Simulation summary

- SrAg3 (P63/mmc): r2SCAN meta-GGA density 6.966 g/cm³, mean distance to the nearest neighbour 2.903 Å, lattice constant a 4.721 Å, lattice constant c 10.15 Å, shortest distance from Ag to another atom 2.804 Å
- C₂N₂Nb₃V (#156): r2SCAN meta-GGA density 7.442 g/cm³, mean distance to the nearest neighbour 2.184 Å, lattice constant a 2.958 Å, lattice constant c 11.24 Å, mean distance from the V site to its 6 nearest neighbours 2.142 Å
- In₅La₂Zn₃ (#5): r2SCAN meta-GGA density 7.182 g/cm³, mean distance to the nearest neighbour 2.818 Å, lattice constant a 11.23 Å, lattice constant b 6.570 Å, lattice constant c 6.573 Å, β of the conventional cell 92.50 °
- CoF₄Sr (#63): r2SCAN meta-GGA density 4.410 g/cm³, mean distance to the nearest neighbour 2.077 Å, lattice constant a 4.138 Å, lattice constant b 14.86 Å, lattice constant c 5.450 Å, mean distance from the Co site to its 6 nearest neighbours 2.008 Å
- YGaPbSi (P4/mmm): r2SCAN meta-GGA density 7.361 g/cm³, mean distance to the nearest neighbour 2.907 Å, lattice constant a 4.387 Å, lattice constant c 9.233 Å, mean distance from the Pb site to its 12 nearest neighbours 3.393 Å
- Co₆MnV (#187): DFT (PBEsol) density 9.399 g/cm³, mean distance to the nearest neighbour 2.403 Å, lattice constant a 4.893 Å, lattice constant c 3.915 Å, mean distance from the Mn site to its 12 nearest neighbours 2.427 Å
- InV4NiSe8 (F-43m): DFT (PBEsol) density 6.077 g/cm³, mean distance to the nearest neighbour 2.394 Å, lattice constant a 10.33 Å, mean distance from the V site to its 6 nearest neighbours 2.533 Å
- Pd2PtAl2 (C2): r2SCAN meta-GGA density 10.07 g/cm³, mean distance to the nearest neighbour 2.462 Å, lattice constant a 8.423 Å, lattice constant b 7.154 Å, lattice constant c 5.183 Å, β of the conventional cell 102.7 °